polar orthorhombic HfO<sub>2</sub> with Ce substituting for 6.25% of the cations, (001) film, -1% biaxial strain, one Hf<sub>30</sub>Ce<sub>2</sub>O<sub>64</sub> SQS by HSE06 on r2SCAN+rVV10 geometries (remark: not checked against measurements) → computed band gap (counting any defect levels) 4.08 eV